At the r2SCAN level, an In atom (bonded to 5 O; 3.58 Å from the defect) at interstitial H (charge +1; as a hydroxyl; nearest metals Ga at 2.4 Å, Ga at 2.7 Å, Zn at 2.7 Å, Ga at 2.8 Å and Ga at 3.2 Å) in InGaZnO₄ in the amorphous phase (remark: such values missed their lab check, which had only other elements; a learned potential made the glass; includes a lasting rearrangement of the glass) shows a nuclear quadrupole interaction constant C_Q(¹¹⁵In) of -212 MHz and a quadrupole asymmetry parameter η of 0.56.